DFT results

When the Li_{Mg}–Li_{Mg} complex in MgO (magnesium oxide) (charge -1, spin 1/2, about C2v symmetry, nucleus: Mg with 6 O at 2.06 to 2.14 Å, 4.78 Å from the atom with the most spin, mean of 2 alike) is calculated with DD-PBE0 on HSE06 geometries (remark: HSE06, which gave the structure, may spread the hole too far), the quadrupole coupling eQVzz/h of ²⁵Mg is -1.73 MHz and the net spin on the atom (in its Voronoi cell) is 0.000 electrons.